{"compound": "ScPd4Au3", "space_group": "I4/mmm", "system": "(100) surface, 8.2 Å film", "method": "DFT (r2SCAN)", "E_vac − E_F [eV]": 4.75}
{"compound": "ScPO₃", "space_group": "R3m, No. 160", "method": "DFT (r2SCAN)", "remark": "doubtful", "average electron effective mass [m_0]": 3.47}
{"compound": "WSiC₂", "space_group": "R3m, No. 160", "system": "W-site Sb (site 2 of 4), 25% Sb substitution", "method": "DFT (r2SCAN)", "lattice parameter along the a axis [Å]": 3.154, "average of the 4 shortest interatomic distances from the doping site [Å]": 2.127, "change in cell volume per atom [%]": 2.829}
{"compound": "NaBaHgBi", "space_group": "F4̄3m, No. 216", "system": "(110) surface, 14.1 Å thick film", "method": "DFT (PBEsol)", "surface energy [J m⁻²]": 0.42}
{"compound": "TiTaW", "space_group": "P3m1, No. 156", "method": "HISS", "DOS near E_F (about ±0.4 eV) [states/eV per atom]": 0.678}
{"compound": "PdTe₂", "space_group": "P3̄m1, No. 164", "system": "Te-site I, 16.7% I substitution", "method": "MVS", "DOS near E_F (about ±0.4 eV) [states/eV per atom]": 0.516}
{"compound": "Pd₂In", "space_group": "C2/m, No. 12", "system": "(110) surface, 7.4 Å thick film", "method": "DFT (PBEsol)", "surface energy [J m⁻²]": 1.60}
{"compound": "beta-Cr₂N", "method": "rev-vdW-DF2", "DOS near E_F (about ±0.4 eV) [states/eV per atom]": 1.089}
{"compound": "TiRhSi", "space_group": "Pnma, No. 62", "system": "(100) surface, 12.4 Å thick film", "method": "DFT (r2SCAN)", "DOS near E_F (about ±0.2 eV) [states/eV per atom]": 0.677}
{"compound": "TiTa", "space_group": "P4/mmm, No. 123", "system": "(110) surface, 8.2 Å thick film", "method": "hybrid DFT (HSE06)", "DOS near E_F (about ±0.2 eV) [states/eV per atom]": 0.740}
{"compound": "Hg₅O₄Br₂", "space_group": "Ibam, No. 72", "system": "Hg-site In (site 1 of 3), on 1 of 20 sublattice sites", "method": "DFT (r2SCAN)", "lattice parameter along the a axis [Å]": 6.243, "b-axis length [Å]": 11.96, "lattice parameter c [Å]": 11.77, "average of the 4 shortest interatomic distances from the doping site [Å]": 2.114, "change in cell volume per atom [%]": -0.115}
{"compound": "CoNiAl₅", "space_group": "Cm, No. 8", "method": "EAM (force field)", "remark": "doubtful: it relaxed to a cell whose proportions differ from the given one's by over 8%", "atomic volume [Å3/atom]": 15.0}
{"compound": "Ba2Mg3In4Al", "space_group": "P-4m2", "system": "Cd substituting for In (site 3 of 3), 1 in 16", "method": "HSE03", "DOS near E_F (about ±0.4 eV) [states/eV per atom]": 0.405}
{"compound": "PtNi₆Ge", "space_group": "P6̄m2, No. 187", "system": "neutral H interstitial, periodic cell with 24 atoms", "method": "PBEsol+DMFT", "maximum dynamically screened moment of a d shell in the paramagnetic state [μB]": 0.214, "largest instantaneous d-shell magnetic moment [μB]": 1.028}
{"compound": "Sr₄SbTe₃", "space_group": "Pm3̄m, No. 221", "system": "Sb-site Sn, on 1 of 4 sublattice sites", "method": "AM05", "remark": "doubtful: it includes the strain energy of another functional's geometry", "energy of substitution [eV]": 1.05}
{"compound": "SrNiSn₂Ge", "space_group": "I4mm, No. 107", "system": "neutral missing Sr atom, relative to the pure elements, supercell of 25 atoms", "method": "BEEF-vdW", "remark": "doubtful: it includes the strain energy of another functional's geometry", "formation enthalpy [eV]": 2.50}
{"compound": "La4Ag3Sn", "space_group": "I4/mmm", "system": "In substituting for Sn, 1 in 4", "method": "hybrid DFT (HSE06)", "DOS near E_F (about ±0.4 eV) [states/eV per atom]": 0.826}
{"compound": "ScHfPd₆", "space_group": "P4/mmm, No. 123", "system": "Pd-site Cd (next to 4 Hf and 8 Pd), on 1 of 24 sublattice sites", "method": "SG4", "remark": "doubtful: the average over energy may be far from the value at the Fermi level itself, and can even change the other way", "DOS near E_F (about ±0.4 eV) [states/eV per atom]": 0.187}
{"compound": "ScIn2GaN4", "space_group": "R3m", "system": "Mg substituting for In (site 2 of 2), 1 in 8", "method": "hybrid DFT (HSE06)", "remark": "doubtful: a missing or small moment may come from starting with too little spin, or none", "calculated widest band gap in the vicinity of the Fermi level [eV]": 2.386, "calculated E_gap (HOMO-LUMO) [eV]": 0.000}
{"compound": "SrAu2Cu", "space_group": "R-3m", "system": "(10-10) surface, 7.7 Å film", "method": "PBEsol+D3(BJ)", "E_vac − E_F [eV]": 3.59}
{"compound": "TaW₄Ge₂Si₈", "space_group": "I4/mmm, No. 139", "method": "SOGGA", "DOS near E_F (about ±0.4 eV) [states/eV per atom]": 0.189}
{"compound": "SrAu₄CuGa₂", "space_group": "R3̄m, No. 166", "method": "BEEF-vdW", "calculated VBM–CBM gap [eV]": 0.00}
{"compound": "Sn₂GeSSe₅", "space_group": "P3m1, No. 156", "method": "HSE06+D3(BJ)", "calculated widest band gap in the vicinity of the Fermi level [eV]": 0.663, "calculated E_gap (HOMO-LUMO) [eV]": 0.663}
{"compound": "chalcopyrite ZnGeAs₂", "space_group": "I4̄2d, No. 122", "system": "Zn-site Fe, on 1 of 8 sublattice sites", "method": "DFT (r2SCAN)", "net spin magnetic moment per cell [μB]": 4, "highest spin magnetic moment among all atomic sites [μB]": 3.248}